DFT-r2SCAN predicts that AlC$_2$Ta$_2$Zr (P6$_3$/mmc) has a magnetization M of 0.00 μB/atom.
DFT-r2SCAN gives NaPdSi (P4/nmm) a magnetization M of 0.00 μB/atom.
r2SCAN+rVV10 predicts that EuAg$_{15}$CdIn$_{15}$Se$_{16}$S$_{16}$ (No. 1) (remark: the magnetic order is undecided) has a magnetization M of 0.11 μB/atom.
DFT-r2SCAN predicts that Zr6Pd7Sn10 (C222) has a magnetization M of 0.00 μB/atom.
DFT-r2SCAN gives Co3GaGe2 (P6/mmm) a magnetization M of 0.00 μB/atom.
DFT-HSE06 gives O$_5$Pb$_3$Ti (P2$_1$) a magnetization M of 0.00 μB/atom.
r2SCAN+rVV10 gives Ti4WO11 (P21/m) a magnetization M of 0.00 μB/atom.
r2SCAN+rVV10 gives BGaS$_2$ (P6$_3$mc) a magnetization M of 0.00 μB/atom.
DFT-r2SCAN gives AuK$_2$O$_4$Ta (P4/mmm) a magnetization M of 0.00 μB/atom.
DFT-r2SCAN gives YZrAl (I4/mmm) a magnetization M of 0.19 μB/atom.
DFT-r2SCAN predicts that Cu$_3$Er$_8$Os$_5$ (Pmm2) (remark: 4f moments left out) has a magnetization M of 0.00 μB/atom.
DFT-r2SCAN gives Ge$_{11}$Hf$_6$ (P1) a magnetization M of 0.00 μB/atom.
r2SCAN+rVV10 gives C$_2$CsO$_4$Rb (Pmc2$_1$) a magnetization M of 0.00 μB/atom.
DFT-r2SCAN predicts that Au$_6$Ta$_8$W$_7$ (Fmmm) has a magnetization M of 0.00 μB/atom.
DFT-r2SCAN predicts that LiZnAlAs2 (P-4m2) has a magnetization M of 0.00 μB/atom.
DFT-r2SCAN gives Fe$_2$SiV (P4$_2$/mmc) a magnetization M of 1.07 μB/atom.
DFT-r2SCAN predicts that GeMn$_4$P (Pnma) has a magnetization M of 0.27 μB/atom.
DFT-r2SCAN predicts that P$_9$U$_2$Zr$_6$ (P-31m) has a magnetization M of 0.25 μB/atom.
r2SCAN+rVV10 gives As$_4$Ga$_2$SiZn (P-42m) a magnetization M of 0.00 μB/atom.
r2SCAN+rVV10 predicts that Bi$_2$OPr$_4$ (I4/mmm) (remark: 4f moments left out) has a magnetization M of 0.00 μB/atom.
DFT-PBEsol gives Zr12BC6N5 (P-3m1) a magnetization M of 0.00 μB/atom.
r2SCAN+U gives CuTiO$_3$ (copper titanate) (P-1) a magnetization M of 0.00 μB/atom.
DFT-r2SCAN gives NbNiO$_6$Sr$_2$ (I4/m) (remark: the magnetic order is undecided) a magnetization M of 0.00 μB/atom.
DFT-r2SCAN predicts that MgPt2Ru2IrO12 (Cmmm) (remark: the magnetic order is undecided) has a magnetization M of 0.00 μB/atom.
DFT-r2SCAN predicts that Hf$_7$N$_6$O$_6$Yb (Pa-3) has a magnetization M of 0.00 μB/atom.
DFT-r2SCAN gives CsF$_8$Ga$_4$H$_3$O$_4$ (P1) a magnetization M of 0.00 μB/atom.
DFT-r2SCAN predicts that Pt3In2 (Pnma) has a magnetization M of 0.00 μB/atom.
DFT-r2SCAN predicts that Hf2Co (Fd-3m) has a magnetization M of 0.00 μB/atom.
r2SCAN+rVV10 predicts that FeSiTi (P-62m) has a magnetization M of 0.00 μB/atom.
DFT-r2SCAN gives O$_9$SbTa$_3$ (Pnma) a magnetization M of 0.00 μB/atom.
r2SCAN+rVV10 predicts that NaCaSb (P4/nmm) has a magnetization M of 0.00 μB/atom.
DFT-r2SCAN predicts that ReGaSi (Fdd2) has a magnetization M of 0.00 μB/atom.